1. Sn2Sc2Te5 (P-3m1): LDA lowest optical phonon at the zone centre (negative if imaginary) 34.89 cm⁻¹
2. InPd3Pt4 (I4/mmm): r2SCAN lowest optical phonon at the zone centre (negative if imaginary) 69.51 cm⁻¹
3. BePbSnTe3 (Imm2): PBEsol lowest optical phonon at the zone centre (negative if imaginary) -264.1 cm⁻¹
4. CN3Nb2V2 (Amm2): MACE-MPA-0 (machine-learned potential) lowest optical phonon at the zone centre (negative if imaginary) 145.1 cm⁻¹